PuSe₂ in P4/nmm
functional: PBEsol+SOC
near-Fermi-level density of states (DOS, window half-width ≈ 0.2 eV): 1.992 states/eV per atom
max. atomic spin moment ms: 4.656 Bohr magnetons
max. abs. orbital moment on a single atom: 2.472 Bohr magnetons

SnV₂S₅Te in P3m1
functional: LDA
remark: doubtful: it includes the strain energy of another functional's geometry
ΔHf: -0.6 eV per atom

PbHg₂SeTe₂ in P3m1, at 2 GPa
functional: HSE06
computed bandgap: 0.0 eV

Y2InGaAl3Sb7 in Cm
functional: PET-OMat-S+D3(BJ) (machine-learned potential)
average volume per atom: 29 Å3/atom

Ba₃Li₃CdAu₄ in Cm
functional: PET-MAD-S 1.6 (machine-learned potential)
average volume per atom: 26 Å3/atom

RbCd₄P₂Bi in R3̄m
functional: PBEsol
near-Fermi-level density of states (DOS, window half-width ≈ 0.2 eV): 0.146 states/eV per atom

Cs₃RbOI₂ in Immm
functional: HSE06
a-axis lattice constant: 5.735 Å
b-axis length: 5.906 Å
c: 19.16 Å
volumetric mass density: 3.859 g/cc
⟨dNN⟩: 3.148 Å
shortest Rb–X distance (X in the first shell): 2.867 Å

BeHg₃Te₃S in R3m
functional: TPSS
remark: doubtful: it includes the strain energy of another functional's geometry
ΔHf: -0.2 eV per atom